First-principles data

Ra2MnB6O12 (R-3) / r2SCAN+U / mean Bader basin volume (Ra): 27.2 Å³ / mean Bader basin volume (Mn): 10.3 Å³ / mean Bader basin volume (B): 1.6 Å³ / mean Bader basin volume (O): 15.3 Å³
Ni6ZnGe (P-6m2) / r2SCAN / mean Bader basin volume (Ni): 10.9 Å³ / mean Bader basin volume (Zn): 10.5 Å³ / mean Bader basin volume (Ge): 12.6 Å³
Ag12Zn2Ga5 (C2/m) / r2SCAN / mean Bader basin volume (Ag): 18.0 Å³ / mean Bader basin volume (Zn): 13.6 Å³ / mean Bader basin volume (Ga): 16.2 Å³
Nb4SbS8 (P63/mmc) / r2SCAN / mean Bader basin volume (Nb): 13.2 Å³ / mean Bader basin volume (Sb): 21.6 Å³ / mean Bader basin volume (S): 24.4 Å³
KTcP (P4/nmm) / r2SCAN+rVV10 / mean Bader basin volume (K): 28.9 Å³ / mean Bader basin volume (Tc): 16.7 Å³ / mean Bader basin volume (P): 34.9 Å³
Ba4CaMo3O12 (Immm) / r2SCAN+U / mean Bader basin volume (Ba): 22.0 Å³ / mean Bader basin volume (Ca): 10.4 Å³ / mean Bader basin volume (Mo): 9.7 Å³ / mean Bader basin volume (O): 13.0 Å³
Ca2MnPd7P3 (I-4m2) / r2SCAN / mean Bader basin volume (Ca): 12.8 Å³ / mean Bader basin volume (Mn): 11.6 Å³ / mean Bader basin volume (Pd): 18.6 Å³ / mean Bader basin volume (P): 17.2 Å³
C12H10N2S2Sn (P-1) / r2SCAN+rVV10 / mean Bader basin volume (N): 16.4 Å³ / mean Bader basin volume (H): 6.6 Å³ / mean Bader basin volume (Sn): 16.7 Å³ / mean Bader basin volume (C): 12.0 Å³ / mean Bader basin volume (S): 22.5 Å³
Ti2WMoC3 (Cm) / r2SCAN / mean Bader basin volume (Ti): 8.4 Å³ / mean Bader basin volume (W): 15.3 Å³ / mean Bader basin volume (Mo): 14.5 Å³ / mean Bader basin volume (C): 10.8 Å³
Sr7Ca2 (P-62m) / r2SCAN / mean Bader basin volume (Sr): 48.4 Å³ / mean Bader basin volume (Ca): 71.2 Å³
Sc6Ni5Al (Cmmm) / r2SCAN / mean Bader basin volume (Sc): 11.1 Å³ / mean Bader basin volume (Ni): 21.4 Å³ / mean Bader basin volume (Al): 20.9 Å³
CsRb2VSe4 (I-42m) / r2SCAN+rVV10 / mean Bader basin volume (Cs): 38.1 Å³ / mean Bader basin volume (Rb): 29.7 Å³ / mean Bader basin volume (V): 11.0 Å³ / mean Bader basin volume (Se): 43.4 Å³
V2MoMn3B4 (Amm2) / r2SCAN / mean Bader basin volume (V): 8.8 Å³ / mean Bader basin volume (Mo): 12.6 Å³ / mean Bader basin volume (Mn): 10.1 Å³ / mean Bader basin volume (B): 9.2 Å³
Sr4CaAg2 (P21/m) / r2SCAN / mean Bader basin volume (Sr): 30.3 Å³ / mean Bader basin volume (Ca): 38.6 Å³ / mean Bader basin volume (Ag): 58.4 Å³
YMgPdGa (F-43m) / r2SCAN / mean Bader basin volume (Y): 15.3 Å³ / mean Bader basin volume (Mg): 6.5 Å³ / mean Bader basin volume (Pd): 29.0 Å³ / mean Bader basin volume (Ga): 27.2 Å³
Y2Mo3O12 (P-421m) / r2SCAN / mean Bader basin volume (Y): 12.8 Å³ / mean Bader basin volume (Mo): 11.4 Å³ / mean Bader basin volume (O): 17.6 Å³
PbB2S4 (P21/c) / r2SCAN / mean Bader basin volume (Pb): 25.2 Å³ / mean Bader basin volume (B): 3.6 Å³ / mean Bader basin volume (S): 25.3 Å³
AgTi2S4 (Fd-3m) / r2SCAN / mean Bader basin volume (Ag): 20.5 Å³ / mean Bader basin volume (Ti): 9.4 Å³ / mean Bader basin volume (S): 24.4 Å³
HfMn6Al6 (Imm2) / r2SCAN / mean Bader basin volume (Hf): 16.0 Å³ / mean Bader basin volume (Mn): 16.2 Å³ / mean Bader basin volume (Al): 13.2 Å³
La3Au2 (P4/mbm) / r2SCAN / mean Bader basin volume (La): 27.1 Å³ / mean Bader basin volume (Au): 32.4 Å³
La4CuAl3O12 (Im-3m) / r2SCAN / mean Bader basin volume (La): 16.8 Å³ / mean Bader basin volume (Cu): 6.8 Å³ / mean Bader basin volume (Al): 3.0 Å³ / mean Bader basin volume (O): 11.4 Å³
V2Te3 (C2/m) / r2SCAN+rVV10 / mean Bader basin volume (V): 12.1 Å³ / mean Bader basin volume (Te): 35.0 Å³
RbCeZnS3 (Cmcm) / r2SCAN+rVV10 / mean Bader basin volume (Rb): 28.1 Å³ / mean Bader basin volume (Ce): 20.0 Å³ / mean Bader basin volume (Zn): 13.4 Å³ / mean Bader basin volume (S): 33.5 Å³
Tl3Np2PuS6 (C2/m) / r2SCAN+rVV10 / mean Bader basin volume (Tl): 30.3 Å³ / mean Bader basin volume (Np): 20.9 Å³ / mean Bader basin volume (Pu): 20.7 Å³ / mean Bader basin volume (S): 28.4 Å³
C10H2F4O2S (P-1) / r2SCAN+rVV10 / mean Bader basin volume (C): 8.7 Å³ / mean Bader basin volume (H): 5.5 Å³ / mean Bader basin volume (O): 13.7 Å³ / mean Bader basin volume (S): 25.5 Å³ / mean Bader basin volume (F): 15.2 Å³
Ta4CS5 (C2/m) / r2SCAN / mean Bader basin volume (Ta): 12.2 Å³ / mean Bader basin volume (C): 11.5 Å³ / mean Bader basin volume (S): 22.4 Å³
C12H28Cl2CuN4O2 (P-1) / r2SCAN+rVV10 / mean Bader basin volume (N): 10.6 Å³ / mean Bader basin volume (H): 5.8 Å³ / mean Bader basin volume (Cu): 11.0 Å³ / mean Bader basin volume (C): 7.3 Å³ / mean Bader basin volume (O): 14.2 Å³ / mean Bader basin volume (Cl): 31.8 Å³
V6Mo5As (Immm) / r2SCAN / mean Bader basin volume (V): 10.6 Å³ / mean Bader basin volume (Mo): 17.6 Å³ / mean Bader basin volume (As): 18.8 Å³
Y4MgCu5 (P4/mmm) / r2SCAN / mean Bader basin volume (Y): 16.5 Å³ / mean Bader basin volume (Mg): 6.7 Å³ / mean Bader basin volume (Cu): 24.9 Å³
ScFeB2 (Pnma) / r2SCAN / mean Bader basin volume (Sc): 9.7 Å³ / mean Bader basin volume (Fe): 11.9 Å³ / mean Bader basin volume (B): 9.6 Å³
La4Ir3Ga16 (P4/mmm) / r2SCAN / mean Bader basin volume (La): 21.1 Å³ / mean Bader basin volume (Ir): 23.7 Å³ / mean Bader basin volume (Ga): 18.3 Å³
AuAsSe (P1) / r2SCAN / mean Bader basin volume (Au): 23.5 Å³ / mean Bader basin volume (As): 20.9 Å³ / mean Bader basin volume (Se): 23.5 Å³